(110) zinc-blende AlAs surface, t_film = 8.1 Å; PBE; electron affinity 4.19 eV [lab value: AlAs (F-43m): electron affinity = 3.5 eV (300 K)]
FeCo2Pd3 (Cm); r2SCAN; net magnetic moment 1.33 μB per atom
ordered Hf₀.₂Zr₀.₈N (C2/m, No. 12), oxygen incorporated on the nitrogen sublattice (O(N)) (site 2 of 3), substitution level 1/15; PBEsol; substitution energy -1.35 eV
(100) ordered Sn₀.₅Ge₀.₅O₂ surface (Cmmm, No. 65), t_film = 12.9 Å; PBE0@PBE; electron affinity 6.66 eV
Ba2PtH6 (Cmce); AM05; volume 14.1 Å³ per atom
(001) Hf₃SnO₈ surface (Immm, No. 71), t_film = 10.2 Å; PBE; ionization potential 7.07 eV
Si2SnGe (P-4m2), Al substituting for Si, 12.5% Al; RPBE; computed gap between filled and empty levels 0.000 eV
(100) Co₂ReWP₂ surface (Pmn2₁, No. 31), t_film = 3.8 Å; PBE; surface energy 2.27 J/m²
NbTaHfN₃ (P2₁/m, No. 11), neutral vacancy on the tantalum sublattice (V(Ta)), 24-atom cell, chemical potentials of the pure elements; PBEsol; formation energy 0.59 eV
RuBr₃ (P6₃/mcm, No. 193), neutral hydrogen interstitial defect (Hᵢ), Ru-rich limit, 24-atom supercell; PBE+D3(BJ); formation energy 0.51 eV
Sn₂AuIrZr₂ (R3m, No. 160), iron incorporated on the iridium sublattice (Fe(Ir)), substitution level 1/4; PBEsol; net spin moment of the cell 0.918 μB; largest spin moment on one atom 0.734 μB
BiSbTe₃ (C2/m, No. 12), isolated sheet, 1 ML; HSE06; computed band gap 1.18 eV
black As, isolated sheet, 5 monolayers; LDA; work function 4.56 eV [lab value: As (R-3m): work function = 3.7 eV]
ordered Hf₀.₅Zr₀.₅Se₂ (P2₁/m, No. 11), isolated sheet, 1 ML; PBE+D3(BJ); cleavage energy 0.45 J/m²
Zr₈N₅ (P4̄m2, No. 115); WC; density of states within about 0.4 eV of the Fermi level 0.493 states/eV per atom
(101̄0) wurtzite InN surface (P6₃mc, No. 186), t_film = 9.3 Å; HSEsol; electron affinity 4.78 eV [lab value: InN (P63mc): electron affinity = 5.8 eV (approximate)]